Computed values

crystal, symmetry, theory, remark, ΔE_f [eV per atom]
Mg4STe4Zn, "P1, #1", SevenNet-l3i5 (machine-learned potential), -, -0.87
BaMg2AuZn, I4mm, HSE06 hybrid DFT, doubtful: it includes the strain energy of another functional's geometry, -0.36